- Li₃Al₂P₃O₁₂ (No. 230), temperature: 300: Boltzmann equation in PET-MAD, on a structure that the potential relaxed and DFT didn't mode-averaged relative phonon linewidth ⟨Γ/ω⟩ (MLFF + BTE, 300 K) 15.81 %
- K₃Ga₂As₃O₁₂ (No. 8), temperature: 300: Boltzmann equation in PET-MAD, on a structure that the potential relaxed and DFT didn't mode-averaged relative phonon linewidth ⟨Γ/ω⟩ (MLFF + BTE, 300 K) 9.72 %
- TlCuO (No. 119), temperature: 300: Boltzmann equation in PET-MAD, on a structure that the potential relaxed and DFT didn't mode-averaged relative phonon linewidth ⟨Γ/ω⟩ (MLFF + BTE, 300 K) 9.62 %
- AlTiSiO5 (Pnma), temperature: 300: Boltzmann equation in PET-OMat, on a structure that the potential relaxed and DFT didn't mode-averaged relative phonon linewidth ⟨Γ/ω⟩ (MLFF + BTE, 300 K) 1.94 %, wave-like tunneling fraction of κL at 300 K from the Boltzmann transport equation with a machine learning potential 8.27 %, 4ph share of the total scattering rate of heat-carrying phonons at 300 K (phonon BTE with an ML potential) 8.3 %, MFP below which phonons contribute 50% of κ_lat at 300 K (ML potential, BTE) 41.1 nm
- Ag₃VO₄ (No. 15), temperature: 300: Boltzmann equation in PET-MAD, on a structure that the potential relaxed and DFT didn't mode-averaged relative phonon linewidth ⟨Γ/ω⟩ (MLFF + BTE, 300 K) 13.35 %
- CuPdO₂ (No. 53), temperature: 300: Boltzmann equation in PET-OMat, on a structure that the potential relaxed and DFT didn't mode-averaged relative phonon linewidth ⟨Γ/ω⟩ (MLFF + BTE, 300 K) 0.87 %, wave-like tunneling fraction of κL at 300 K from the Boltzmann transport equation with a machine learning potential 0.43 %, 4ph share of the total scattering rate of heat-carrying phonons at 300 K (phonon BTE with an ML potential) 9.9 %, MFP below which phonons contribute 50% of κ_lat at 300 K (ML potential, BTE) 114.4 nm
- AlMoO₃ (No. 194), temperature: 300, grain: 20: Boltzmann equation in PET-OMat, on a structure that the potential relaxed and DFT didn't mode-averaged relative phonon linewidth ⟨Γ/ω⟩ (MLFF + BTE, 300 K) 0.53 %, wave-like tunneling fraction of κL at 300 K from the Boltzmann transport equation with a machine learning potential 0.33 %, 4ph share of the total scattering rate of heat-carrying phonons at 300 K (phonon BTE with an ML potential) 2.0 %, MFP below which phonons contribute 50% of κ_lat at 300 K (ML potential, BTE) 119.1 nm
- AgAuInGaTe₄ (No. 82), temperature: 300: Boltzmann equation in PET-OMat, on a structure that the potential relaxed and DFT didn't mode-averaged relative phonon linewidth ⟨Γ/ω⟩ (MLFF + BTE, 300 K) 9.69 %
- Mn₂AlHf₂N₅ (No. 160), temperature: 300, grain: 20: Boltzmann equation in PET-OMat, on a structure that the potential relaxed and DFT didn't mode-averaged relative phonon linewidth ⟨Γ/ω⟩ (MLFF + BTE, 300 K) 8.12 %
- KCaVO₄ (No. 2), temperature: 300: Boltzmann equation in PET-OMat, on a structure that the potential relaxed and DFT didn't mode-averaged relative phonon linewidth ⟨Γ/ω⟩ (MLFF + BTE, 300 K) 15.59 %
- gamma-Ni₂SiO₄, temperature: 300: Boltzmann equation in PET-OMat, on a structure that the potential relaxed and DFT didn't mode-averaged relative phonon linewidth ⟨Γ/ω⟩ (MLFF + BTE, 300 K) 1.08 %, wave-like tunneling fraction of κL at 300 K from the Boltzmann transport equation with a machine learning potential 1.90 %, 4ph share of the total scattering rate of heat-carrying phonons at 300 K (phonon BTE with an ML potential) 3.3 %, MFP below which phonons contribute 50% of κ_lat at 300 K (ML potential, BTE) 92.9 nm
- Hg2TeI2 (P212121), temperature: 300: Boltzmann equation in PET-MAD, on a structure that the potential relaxed and DFT didn't mode-averaged relative phonon linewidth ⟨Γ/ω⟩ (MLFF + BTE, 300 K) 19.10 %
- Ni10Ge3O16 (R-3m), temperature: 300: Boltzmann equation in PET-OMat, on a structure that the potential relaxed and DFT didn't mode-averaged relative phonon linewidth ⟨Γ/ω⟩ (MLFF + BTE, 300 K) 1.70 %, wave-like tunneling fraction of κL at 300 K from the Boltzmann transport equation with a machine learning potential 5.00 %, 4ph share of the total scattering rate of heat-carrying phonons at 300 K (phonon BTE with an ML potential) 4.0 %, MFP below which phonons contribute 50% of κ_lat at 300 K (ML potential, BTE) 84.3 nm
- Ba₅Co₂N₄ (No. 130), temperature: 300: Boltzmann equation in PET-OMat, on a structure that the potential relaxed and DFT didn't mode-averaged relative phonon linewidth ⟨Γ/ω⟩ (MLFF + BTE, 300 K) 6.19 %, wave-like tunneling fraction of κL at 300 K from the Boltzmann transport equation with a machine learning potential 28.91 %, 4ph share of the total scattering rate of heat-carrying phonons at 300 K (phonon BTE with an ML potential) 9.0 %, MFP below which phonons contribute 50% of κ_lat at 300 K (ML potential, BTE) 15.3 nm
- Cu₂SbI₂ (No. 160), temperature: 300: Boltzmann equation in PET-MAD, on a structure that the potential relaxed and DFT didn't mode-averaged relative phonon linewidth ⟨Γ/ω⟩ (MLFF + BTE, 300 K) 50.09 %
- LaIrO3 (R-3c), temperature: 300: Boltzmann equation in PET-MAD, on a structure that the potential relaxed and DFT didn't mode-averaged relative phonon linewidth ⟨Γ/ω⟩ (MLFF + BTE, 300 K) 36.65 %
- Zn2AuGaTe4 (I-42m), temperature: 300: Boltzmann equation in PET-MAD, on a structure that the potential relaxed and DFT didn't mode-averaged relative phonon linewidth ⟨Γ/ω⟩ (MLFF + BTE, 300 K) 10.26 %
- Cs2CdGeTe4 (C2/c), temperature: 300: Boltzmann equation in PET-MAD, on a structure that the potential relaxed and DFT didn't mode-averaged relative phonon linewidth ⟨Γ/ω⟩ (MLFF + BTE, 300 K) 11.34 %
- MgAgSb (No. 120), temperature: 300: Boltzmann equation in PET-MAD, on a structure that the potential relaxed and DFT didn't mode-averaged relative phonon linewidth ⟨Γ/ω⟩ (MLFF + BTE, 300 K) 11.10 %
- K₂BiCuTe₃ (No. 19), temperature: 300: Boltzmann equation in PET-MAD, on a structure that the potential relaxed and DFT didn't mode-averaged relative phonon linewidth ⟨Γ/ω⟩ (MLFF + BTE, 300 K) 14.06 %
- CuInS₂ (No. 156), temperature: 300: Boltzmann equation in PET-MAD, on a structure that the potential relaxed and DFT didn't mode-averaged relative phonon linewidth ⟨Γ/ω⟩ (MLFF + BTE, 300 K) 22.65 %
- AuIn5S8 (F-43m), temperature: 300: Boltzmann equation in PET-MAD, on a structure that the potential relaxed and DFT didn't mode-averaged relative phonon linewidth ⟨Γ/ω⟩ (MLFF + BTE, 300 K) 9.67 %
- tangeite CaCuVO₄(OH), temperature: 300: Boltzmann equation in PET-OMat, on a structure that the potential relaxed and DFT didn't mode-averaged relative phonon linewidth ⟨Γ/ω⟩ (MLFF + BTE, 300 K) 7.11 %, wave-like tunneling fraction of κL at 300 K from the Boltzmann transport equation with a machine learning potential 52.69 %, 4ph share of the total scattering rate of heat-carrying phonons at 300 K (phonon BTE with an ML potential) 18.5 %, MFP below which phonons contribute 50% of κ_lat at 300 K (ML potential, BTE) 4.4 nm
- Sr8O9 (I4/mmm), temperature: 300: Boltzmann equation in PET-MAD, on a structure that the potential relaxed and DFT didn't mode-averaged relative phonon linewidth ⟨Γ/ω⟩ (MLFF + BTE, 300 K) 10.76 %